crystal	space group	functional	result
KSnSe3	P-1	r²SCAN+rVV10	effective mass of electrons at an angle of 19° to the normal of the ab plane 0.25 m₀; electron mass 10° off the a-axis 1.0 m₀; electron m* at 17° relative to [011̄] 1.1 m₀
Cu₃Pd₄Te	No. 69	r2SCAN meta-GGA	nearest-neighbour Pd–Cu distance 2.64 Å; nearest-neighbour Pd–Te distance 2.71 Å
HgCa₂O₂Cl₂	No. 12	r2SCAN meta-GGA	shear modulus 19.7 GPa; modulus of elasticity 52.2 GPa; lateral contraction ratio ν 0.32; mass per unit volume 4.39 g/cc; modulus of hydrostatic compression 45.9 GPa; AU 2.3
Y2CuGe	Amm2	r2SCAN meta-GGA	electronic density of states at the Fermi level N(EF) 0.50 per eV per atom
Ir₃RhFe₆	No. 11	r2SCAN meta-GGA	electronic density of states at the Fermi level N(EF) 0.44 per eV per atom
Ta₆EuCs₂Cl₁₈	No. 148	r²SCAN+rVV10	absolute value of the spin moment μS at the Eu site (SOC included) 6.77 μ_B; net spin moment μS from a spin-orbit calculation 6.93 μB per formula unit
VYSbO₆	No. 9	r²SCAN+U	bulk modulus 159 GPa
CoRhIO6	P-31c	r2SCAN meta-GGA	nearest-neighbour I–O distance 1.92 Å; nearest-neighbour Rh–O distance 2.01 Å; nearest-neighbour Co–O distance 2.12 Å
In₂Pb₃Cl₈	No. 12	r²SCAN + spin-orbit coupling	valence-band spin splitting Δv 0.00 meV; valence-band linear Rashba/Dresselhaus spin-splitting coefficient 0.00 eV Å; conduction band spin-splitting energy 0.00 meV; spin-splitting coefficient αCB 0.00 eV Å
Ag₂K₂TeO₆	No. 12	r²SCAN shifted to the HSE06 gap	refractive index at 11° from [001] at a wavelength of 589 nm 1.95; index of refraction at 16° to the a-axis for a wavelength of 589 nm 2.82; real part of the refractive index at 589 nm with the electric field 9° off the b axis 8.48
MoTiGe	No. 59	r2SCAN meta-GGA	Im ε_inter at ħω = 3 eV 18; Im ε_inter at ħω = 5 eV 12
SnMgLa₆	No. 123	r2SCAN meta-GGA	E_form -0.29 eV per atom